Computed values

H* on Al-terminated Al3Ta(110) with O preadsorbed at a coverage of 8.6 nm⁻², simulation cell of 1.4 nm² in the surface plane
functional: rev-vdW-DF2
remark: the layer rearranges into a lower form than its reference; an adsorbed state may be short-lived; the layer has a lower arrangement that the search missed; the search may have missed a lower arrangement of the layer
adsorption-induced work function shift Δφ: -0.16 eV
wavenumber of the stiffest harmonic adsorbate mode: 1511 cm-1

ZnSnO3 glass, reaction Zn-O + H2O → Zn-OH + H-O of one molecule with one Zn-O bond, at one 2.01 Å bond picked for a low transition state, with the attacked Zn bonded to 4 O, and the leaving O to 2 Sn and 1 Zn at angles of 98° and 132° to the bond, at the transition state
functional: r2SCAN+rVV10
remark: a learned potential made the glass; other bonds change too
magnitude of the imaginary frequency with all other glass atoms fixed: 407 cm-1
leaving-group distance d(Zn–O_lg) at the attacked Zn: 3.40 angstrom
internuclear distance r between the attacked zinc and the oxygen of the attacking molecule: 1.99 angstrom
interatomic distance between the reacting molecule's O and the migrating H: 2.20 angstrom
O···H distance (leaving atom to transferred atom): 0.97 angstrom

amorphous In-Ga-Zn oxide (In:Ga:Zn = 5:1:6), O atom (bonded to 2 In and 2 Zn; 3.21 Å from the defect) at interstitial H (charge +1; as a hydroxyl; nearest metals Zn at 2.5 Å, Zn at 2.5 Å, Zn at 2.5 Å, Zn at 2.6 Å and Zn at 2.8 Å)
functional: LAK on r2SCAN geometries
remark: such values missed their lab check; a learned potential made the glass; includes a lasting rearrangement of the glass; the sign means little, as η is near 1
¹⁷O C_Q: 1.38 MHz

reaction SiF3-OZr(OH)3 + H2O (aqueous Si–O cleavage, Zr silicate cluster model), associative reaction in pure water with 3 more waters included explicitly
functional: LC-ωPBE-D3(BJ)/SMD//B3LYP-D4
remark: this method missed its lab check; includes the metal's uptake of water; the metal may hold too few waters; forms with a further bridge, which can be much lower, were left out
free energy of adduct intermediate IM3 with respect to the isolated reactants at 25 °C: -30.3 kJ mol⁻¹
Gibbs free energy of the fourth intermediate (adduct) relative to the separated reactants at 25 °C: -25.0 kJ mol⁻¹
free energy of TS5 (Si-O bond breaking) at 25 °C with respect to the separated reactants: -1.9 kJ mol⁻¹
ΔG(separated reactants → product complex) at 25 °C: -41.9 kJ mol⁻¹

one additional O atom incorporated in an amorphous ZrB2 matrix, averaged over the simulated samples, no tunneling contribution
functional: RPBE + harmonic transition-state theory on rescaled r2SCAN geometries and vibrations
remark: not checked against measurements; a most stable site has a host atom moved to another place, and a lower one may have been missed; mostly host atoms move at a saddle, so the prefactor is poor; a cell of the glass isn't fully settled; the settled glass's own saddles weren't calculated, which makes the barrier unsure; for H in metallic glasses such barriers are mostly above the measured ones; a learned potential made the glass; may be off by several orders of magnitude
log10 diff. coeff. (m²/s) at 25 °C: -50.1
log10 diff. coeff. (m²/s) at 100 °C: -41.3
log10 diff. coeff. (m²/s) at 400 °C: -25.9

thermal ALD of NiAl on Al/Ni-terminated NiAl(110) from Ni(iPr-amd)2, then Al(C2H5)3, doses: 10 Pa for 2 s then 100 Pa for 10 s, with 5 s purges, iPr-amd: N,N'-diisopropylacetamidinate
functional: a mean-field microkinetic model on rev-vdW-DF2 (worse than guessing on published processes)
remark: this model missed its lab check; the precursor already loosens a ligand as it lands; the model has no sink for the precursor's carbon, so any that stays limits growth; no growth of NiAl, with solid AlN favoured; that may be false, as this functional puts deposition too far uphill
net areal density of Al atoms added per cycle at 200 °C: 0.00 atoms/nm²
net areal density of Ni atoms added per cycle at 200 °C: 0.00 atoms/nm²

amorphous GaZnO_x (Ga/Zn = 5/1), O atom (bonded to 2 Ga and 1 Zn; 2.34 Å from the defect) at an O vacancy (charge 0; the missing O was bonded to 3 Ga; nearest metals Ga at 1.2 Å, Ga at 1.7 Å, Ga at 2.6 Å, Ga at 3.1 Å and Ga at 3.1 Å)
functional: HSE06 on r2SCAN geometries
remark: such values missed their lab check; a learned potential made the glass; includes a lasting rearrangement of the glass
¹⁷O C_Q: 5.41 MHz

GaN(0001) with three F for every four top Ga atoms, recoil ejection of Ga from the surface, Ga given 15.05 eV along the outward surface normal, 3 Ga-N and 2 Ga-F bonds to the rest of the surface, Δz = 1.78 Å below the highest atom, 1.05 nm² cell, 0 K, single run
functional: r2SCAN molecular dynamics
restoring force on Ga at 8.36 fs: 4.49 eV/Å
restoring force on Ga at 17.52 fs: 5.81 eV/Å
restoring force on Ga at 26.14 fs: 2.70 eV/Å
restoring force on Ga at 37.35 fs: 1.39 eV/Å
restoring force on Ga at 49.13 fs: 0.79 eV/Å
restoring force on Ga at 59.23 fs: 1.07 eV/Å

interstitial-type H defect near the interface of an orthorhombic HfO2(100) layer on non-crystalline Al2O3, distance to interface 1 = 3.6 Å, in a-Al2O3, CN(O) = 1 at q = +1, CN(Al) = 2 at q = -1
functional: HISS
remark: one site in one model; a metastable level in HSE06; includes a wider rearrangement of the stack; the same calculation in HSE06 missed its lab check
trap energy above the o-HfO2 valence band maximum, +1/0 transition: 6.33 eV

baddeleyite-type HfO2, Sr_Hf-Sn_Hf pair, charge -2, atom: O with 1 Sn at 1.95 Å, 1 Hf at 2.03 Å and 1 Sr at 2.30 Å, 2.0 Å from the defect
functional: r²SCAN
ground-state Bader charge of O: -1.30 e
Bader charge difference Δq of O (defective minus pristine crystal): -0.01 e

cubic ZnS, B_i defect
functional: HSE
remark: a lower state may be missing; a further charge may be stable; this method missed its lab check
most positive stable charge: 3 e
lowest stable charge state: -1 e

alpha-Al2O3 (R-3c), C_O-C_O pair, lowest-energy configuration for each charge state
functional: HSE
remark: not checked against measurements
V_rel (q = 0): 8.9 Å³